Simulation summary

compound; case; method; remark; Si 2p3/2 BE (vs. E_vac of the adsorbate-free surface, one-point calibration to experiment) [eV]; silicon 2p3/2 core-electron binding energy shift (ΔCEBE) from the same level in the substrate [eV]; initial-state contribution to the substrate-referenced silicon 2p3/2 binding-energy shift [eV]; relaxation contribution to the Si 2p3/2 chemical shift with respect to the substrate peak [eV]
silicon (100) surface in the 2×1 reconstruction with one chlorine atom bonded to each dimer atom; "surface Si atom (bonded to 3 Si, and to C of the adsorbate; 1.9 Å below the adsorbate-free surface's top heavy atom) beside reacted AlMe3 (split into C2H6AlCl (with Cl from the slab, with no bond to the surface) and CH3 (on Si)), surface concentration Γ = 0.85 nm⁻²"; r2SCAN ΔSCF on r2SCAN+rVV10 geometries; "its lab check passed, but had no case like this; other products may be lower"; 105.13; 0.21; -0.01; 0.22